Computed values

When HF-mediated scission of the B–N bond in B(NH$_2$)$_2$–NHB(NH$_2$)$_2$ in water (boron nitride cluster model) (microsolvated by 3 extra waters, 1 mol/L etchant, associative route) is calculated with LC-ωPBE-D3(BJ)/SMD//B3LYP-D4 (remark: this method missed its lab check; in ωB97M-V/SMD it lies below a neighboring minimum, so is no barrier from that side), the ΔG(separated reactants → TS2) at 25 °C (H transfer) is 18.3 kJ/mol and the G$_{rel}$ of the 3rd TS (H transfer, T = 25 °C, zero at separated reactants) is 16.1 kJ/mol. We ran rev-vdW-DF2 on HfCp(NMe2)3 adsorbed on bare Al(111) (coverage 0.91 per nm², intact) and found that its d$_{min}$(N_ads-Al_surf) is 2.09 Å. We ran r²SCAN on a Ga atom (bonded to 4 O; 3.28 Å from the defect) at an O vacancy with one H 3.4 Å away (charge -1; as H on metal; the missing O was bonded to 3 In and 1 Ga; the metals nearest to the vacant site are Ga at 1.5 Å, Zn at 1.9 Å, Ga at 2.2 Å, Zn at 3.2 Å and Ga at 3.3 Å) in am-InGaZnO$_4$ (remark: such values missed their lab check; a learned potential made the glass; metals trap two of the electrons, and in HSE06 such forms are almost never as stable as charge +1) and found that its ⁷¹Ga quadrupole coupling constant (C_Q) is 11.6 MHz and its asymmetry η$_Q$ of the quadrupole coupling tensor is 0.45. We ran r2SCAN molecular dynamics on one impact of a neutral 25 eV Ar atom on hydroxylated monoclinic HfO2(001), with 7.6 bridging OH per nm², after adding 7.6 HF per nm² (incidence along the surface normal, impact parameter 1.80 Å with respect to H at height 0.1 Å and 0.96 Å with respect to F at depth 0.9 Å, surface temperature 0 K, depth counted downward from the top host atom) (remark: the total energy wasn't well conserved; one trajectory, not a mean) and found that its substrate kinetic energy E$_k$ at 303.8 fs is 7.96 eV. We ran r2SCAN+rVV10 on one Sc atom on free-standing monolayer 1T-PtS2 with two S vacancies, one in each face and as close as they can be (remark: this method missed its lab check; the empty opening is metastable; a lower state that displaces an atom of the sheet isn't counted) and found that its binding strength at the deepest site, measured from the isolated atom (positive if bound) is 6.91 eV, its energy at the most stable site relative to bulk Sc is -2.71 eV and its energy at the most stable site relative to an adatom on the pristine sheet is -2.31 eV. We ran r2SCAN on r2SCAN+rVV10 geometries on one Ne atom in amorphous GeS2 (at one cell's lowest site, centred 3.36 Å from the nearest atom of the undisturbed glass, closest contact Ne to Ge 3.40 Å) (remark: not checked against measurements; a learned potential made the glass) and found that its dissolution energy (referenced to the free gas, negative if favorable) is -0.05 eV. We ran transition-state theory on ωB97M-V//r2SCAN+rVV10 on the reaction Ga(C2H5)3(g) → Ga(C2H5)2* + C2H5* (dissociative adsorption; Ga(C2H5)2 goes to the P atom and C2H5 to the In atom) at two top atoms that face each other across a trough (bare In and bare P) on clean (110) face of InP (1.47 nm² slab cell) (remark: r2SCAN+rVV10 missed its lab check on barriers) and found that its log k (base 10, s⁻¹) referenced to the adsorbed state, T = 400 °C is 12.0, its log k (base 10, s⁻¹) referenced to the adsorbed state, T = 550 °C is 12.2 and its log k (base 10, s⁻¹) referenced to the adsorbed state, T = 700 °C is 12.3. When the $\mathrm{Zn_{Ga}}$–$\mathrm{S_{As}}$ complex in CuAu-I ordered GaInAs$_2$ in No. 115 (In and Ga in alternate (001) planes (the real alloy is mostly random), charge 0, atom: S with 1 Ga at 2.45 Å, 1 Zn at 2.58 Å and 2 In at 2.62 Å, part of the defect) is calculated with HSE06 ΔSCF on r2SCAN geometries (remark: such values missed their lab check, which had only other elements; one k-point can split like atoms by about 0.3 eV), the ΔE$_B$(S 2p) relative to S_As (q = +1) is -0.37 eV. We ran r2SCAN with semicore states on an O atom (bonded to 3 In and 1 Zn at 2.17 to 2.25 Å) in a-InGaZnO (In:Ga:Zn = 10:1:1) (defect-free quenched configuration #5) (remark: such values missed their lab check; a learned potential made the glass) and found that its C_Q (e²qQ/h) of ¹⁷O is 3.78 MHz. We ran harmonic transition-state theory on RPBE//rev-vdW-DF2 on SiH$_2$OC(CF$_3$)(CHC(CF$_3$)(O))* → hfac* + SiH$_2$* on Rh(100) (hfac: hexafluoroacetylacetonate) (remark: the saddle is mainly another motion than the bond's breaking; a reactant or product has no intact minimum; further bonds break past the saddle) and found that its log₁₀ of the forward rate constant k$_f$ (s⁻¹) at 200 °C is 12.4, its log₁₀ of the forward rate constant k$_f$ (s⁻¹) at 300 °C is 12.4 and its log₁₀ of the forward rate constant k$_f$ (s⁻¹) at 400 °C is 12.4. We ran HSE06 (partly with r2SCAN force constants) + T-matrix and Boltzmann transport on the point defect $\mathrm{Pd_{Si}}$ in 4H-silicon carbide (4H structure, h site of the Si sublattice, defect charge +2, 1 × 10^20 defects per cm³, scattering by free carriers omitted, mean over directions) (remark: the same calculation in r2SCAN missed its lab check on dopants that give free carriers; from a small supercell, whose images affect the defect strongly) and found that its lattice thermal conductivity at 300 K with defect scattering from the mass difference only is 188 W/mK. When the $\mathrm{Vac_{Ga}}$–$\mathrm{Ca_{Ga}}$ complex in monoclinic gallium oxide (Ga sites with 4 O ligands, mean bond length 1.84 Å, and 6 O ligands, mean bond length 2.00 Å, net spin moment 1 μB when the charge is +1 and 2 μB when it is 0) is calculated with DD-r2SCAN (remark: the same atoms are lower as another defect; the spin is unsure; may be a broken-symmetry spin state; such values missed their lab check), the vertical emission energy for radiative electron capture at charge state +1 is 2.23 eV and the vertical photoionisation energy for electron release from charge state 0 is 5.02 eV. When the 6-cation-layer rutile (P42/mnm) GeO$_2$(101) slab in vacuum (2×1 cell, on both faces each of 1 O replaced by 2 Cl, 46 Å² cell) is calculated with r2SCAN+rVV10 (remark: not checked against measurements; the k-mesh can miss a band edge), the higher of the two faces' vacuum levels minus the valence band edge energy is 8.01 eV, the lower of the two faces' vacuum levels minus the valence band edge energy is 7.97 eV, the electron affinity (E$_{vac}$ − E$_C$), higher-E$_{vac}$ face is 5.88 eV, the electron affinity (E$_{vac}$ − E$_C$), lower-E$_{vac}$ surface is 5.84 eV and the calculated energy gap (counting any surface states) is 2.1 eV. We ran LAK on r2SCAN geometries on an O atom (bonded to 1 In and 3 Zn at 1.94 to 2.15 Å) in amorphous oxide of In and Zn in the atomic ratio 1:2 (defect-free quenched configuration #3) (remark: such values missed their lab check; a learned potential made the glass) and found that its C_Q (e²qQ/h) of ¹⁷O is -2.18 MHz. When an O atom (in a molecule with no bond to the surface; bonded to C and Si; accepting an H bond from O; one of 2 alike) of intact adsorbed SiMe2(OMe)2 on α-cristobalite SiO2(101) with 4.9 single silanols per nm² (coverage 0.61 per nm²) is calculated with HSE06 ΔSCF on r2SCAN+rVV10 geometries (remark: its lab check passed, but had no case like this), the O 1s binding energy (referenced to the vacuum level of the adsorbate-free surface, calibrated to one measured line) is 538.14 eV and the O 1s binding energy shift relative to the substrate peak is 0.18 eV. When La substitutional at the Mo site of freestanding single-layer 2H-MoTe$_2$ is calculated with rev-vdW-DF2 (remark: a lower bound, as the guest's own compounds aren't counted; not checked against measurements), the formation energy when neutral (Mo-rich, with La from double-hcp La) is 0.18 eV and the formation energy when neutral (Te-rich, with La from double-hcp La) is -0.35 eV. We ran r²SCAN on the point defect $\mathrm{Ge_{Cd}}$ in cubic cadmium telluride (charge state +2) and found that its average partial charge from Bader analysis of 4 tellurium atoms 2.7 Å away from the defect center is -0.45 e and its average partial charge from Bader analysis of 11 cadmium atoms 4.7 Å away from the defect center is 0.60 e. When cleavage along the (111) plane of LiF (lithium fluoride) in No. 225 is calculated with r²SCAN (remark: this method missed its lab check; a lower structure may be missing; may depend on the slab's thickness; leaves out plastic flow and lattice trapping), the Griffith critical stress intensity factor K_Ic is 0.55 MPa m^0.5. We ran HSE06+rVV10 on r2SCAN+rVV10 geometries on single Sc atom on suspended single-layer 1H-MoTe$_2$ with one V_Te in the top face (remark: the same calculation in r2SCAN+rVV10 missed its lab check) and found that its binding strength at the deepest site, measured from the isolated atom (positive if bound) is 5.42 eV, its saddle-point energy for permeation relative to the free atom is -1.95 eV, its energy at the most stable site relative to an adatom on the pristine sheet is -3.85 eV and its E$_{TS}$ for penetration vs. adatom on the pristine sheet is -0.37 eV. We ran ωB97M-V//r2SCAN+rVV10 with a CCSD(T) cluster correction on the reaction GeH3SiH3(g) + H* → GeH3* + SiH4(g) (exchange with a surface group; the two bonds swap partners) at a surface Sn atom next to Ge on H-covered Ge(001)-2×1 (2.56 nm² cell) (remark: not checked against measurements; the path's product lies well above the lowest) and found that its E$_b$,rev referenced to the adsorbed products is 1.14 eV. When platinum diffusion by exchange with a vacancy in MoN (molybdenum mononitride) in No. 62 (replacing molybdenum, paired with a molybdenum vacancy, with b < c < a) is calculated with PBEsol on r2SCAN geometries (remark: not checked against measurements; the perfect host can distort, which makes this less sure; a structure wasn't relaxed in its final electronic state; activation energies built on it missed their lab check), the E$_m$ along [010] is 3.09 eV, the upper estimate of the hopping barrier for two-dimensional migration within the (100) plane is 3.22 eV and the upper limit on the migration energy for diffusion in all three dimensions is 3.30 eV. We ran rev-vdW-DF2//r2SCAN+rVV10 on the etch step F2(g) → 2 F (together on 1 S) (F2 breaking its F-F bond) on monolayer WS2 (periodic slab with a lateral area of 1.39 nm²) (remark: not checked against measurements) and found that its relative energy of the product (separated reactants = 0) is -1.68 eV. We ran ωB97X-D3(BJ) on gaseous Pt(OH)(hfac) (name: (hexafluoroacetylacetonato)(hydroxo)platinum) and found that its ZPVE is 2.242 eV. We ran HSE on the $\mathrm{Zn_{Si}}$–$\mathrm{Zn_{Si}}$ complex in silicon-I (net magnetization 2 μB (q = 0), 1 μB (q = -1)) (remark: the spin is unsure; such energies were too low in their lab check) and found that its vertical emission energy for radiative electron capture at charge state 0 is 0.79 eV, its vertical photoionisation energy for electron release from charge state -1 is 0.90 eV, its vertical emission energy for radiative hole capture at charge state -1 is 0.24 eV and its vertical absorption energy for exciting a valence band electron to the defect at charge 0 is 0.35 eV.